First-principles data

* Rb4TeSSe4 [No. 8], biaxial ε∥ = +2.4%, (100) plane: r2SCAN calculated band gap 1.1 eV
* Ba2CdS3 [No. 164]: DD-r2SCANH calculated band gap 3.4 eV
* Ag2MnTeO6 [No. 146]: PBEsol+DMFT calculated band gap 1.6 eV
* CoPb2 [No. 70], at the lattice parameters of CoIn2: vdW-DF2 calculated band gap 0.0 eV